Simulation summary

Compound, Symmetry, Method, Heat of formation [eV per atom], measured
LiBiSiO4, "Pnma, No. 62", HSE06 hybrid DFT, -2.14, -
La3AgSnSe7, "P63, No. 173", r2SCAN+rVV10, -1.64, -
HgWO4, C2/c, r2SCANh, -1.68, formation enthalpy -937 kJ/mol (298 K)
As3Se2, "R-3m, No. 166", r2SCAN+D4, -0.02, -
RbThF5, P21/c, PBE0, -3.98, -
TlCuTiS3, "Cmc21, No. 36", r2SCAN+rVV10, -1.00, -
cubic perovskite BaTiO3, -, HSE06 hybrid DFT, -3.22, BaTiO3 (P4mm): formation enthalpy -1659.8 kJ/mol (298 K)
rock-salt SrS, "Fm-3m, No. 225", r2SCAN+rVV10, -2.49, formation enthalpy -472.4 kJ/mol (298 K)
Y2Fe2Si2C, "C2/m, No. 12", r2SCAN meta-GGA, -0.62, -
BaAg2GeS4, "I222, No. 23", r2SCAN+rVV10, -0.94, -
LuCu3S3, R-3, r2SCAN meta-GGA, -0.98, -
Ag2MgSiTeSe3, "Cm, No. 8", r2SCAN meta-GGA, -0.53, -
padmaite (BiPdSe), -, DFT (PBEsol), -0.40, -
MgAl2Se2S2, "R-3m, No. 166", r2SCAN+rVV10, -1.28, -
Fe2Pd5, "C2/c, No. 15", r2SCAN meta-GGA, -0.13, -
YNiC2, "Amm2, No. 38", DFT (PBEsol), -0.41, -
ZrVC2, "R-3m, No. 166", r2SCAN meta-GGA, -0.66, -
Ag2Cr2O7, "P-1, No. 2", r2SCAN meta-GGA, -1.38, formation enthalpy -1218 kJ/mol (298 K)
Hg4In2O7, "P63/mmc, No. 194", r2SCAN meta-GGA, -0.79, -
La5In2Te2, "Cmce, No. 64", r2SCAN+rVV10, -1.12, -
Hf6PtAl2, "P-62m, No. 189", r2SCAN meta-GGA, -0.53, -
Ga2Si4O11, "P-1, No. 2", r2SCAN+rVV10, -2.71, -
LiSnP, "R-3m, No. 166", r2SCAN meta-GGA, -0.40, -
HfCuGa, "P63/mmc, No. 194", r2SCAN meta-GGA, -0.43, -
Fe7Ga3, "C2/m, No. 12", r2SCAN meta-GGA, -0.11, -
Co2ZnSn, Fm-3m, r2SCAN+rVV10, 0.06, -
HoPt, "Cmcm, No. 63", r2SCAN meta-GGA, -1.41, "HoPt (Pnma): formation enthalpy -243.5 kJ/mol, or -1.262 eV/atom (298 K, high temperature calorimetry)"
PtAg2, "P-3m1, No. 164", r2SCAN meta-GGA, -0.06, -
ordered Mg0.5Hg0.5Ag, "I-4m2, No. 119", r2SCAN meta-GGA, -0.12, -
η-Ti3NiAl2N, -, r2SCAN meta-GGA, -1.04, -
BaAu3Bi3, "P63/m, No. 176", r2SCAN+rVV10, -0.38, -
Mn7Fe, "Im-3m, No. 229", r2SCAN meta-GGA, 0.05, -